Computed values

* W3MoS8 (space group Imm2, #44), at 4 GPa: r2SCAN+D3(BJ) hole mass (harmonic mean over directions) 0.565 m_e
* BaPbF6 (space group R-3): r2SCAN+D3(BJ) (remark: doubtful) hole mass (harmonic mean over directions) 4.496 m_e
* PbTaNO2 (space group Imma, #74): r²SCAN hole mass (harmonic mean over directions) 0.372 m_e
* MgCd3Se2Te2 (space group Cmm2): PBEsol+U hole mass (harmonic mean over directions) 0.226 m_e
* Cs4Rb4ZnHgBi4 (space group C2/m), at 1 GPa: r²SCAN (remark: doubtful) hole mass (harmonic mean over directions) 1.131 m_e
* SrS3 (space group Aea2), +1.2% biaxial strain in the (001) plane: vdW-DF3-opt1 hole mass (harmonic mean over directions) 0.742 m_e
* K2SrTa2O7 (space group I4/mmm, #139), -1% uniaxial strain along [110]: GGA-PBEsol hole mass (harmonic mean over directions) 1.865 m_e, energy relative to the unstrained cell 0.929 meV/atom, uniaxial stress, positive in tension -2.086 GPa
* C10H6Cl2N2S2 (space group P-1), at 2 GPa: rVV10 hole mass (harmonic mean over directions) 4.244 m_e